Simulation summary

Zn$_3$Cr$_3$O$_8$ (R$\bar{3}$m, #166) by HSE06 hybrid DFT => total magnetic moment per atom 0.6 μB/atom
ZrNbC$_2$ (R$\bar{3}$m, #166) by r2SCAN meta-GGA => total magnetic moment per atom 0.0 μB/atom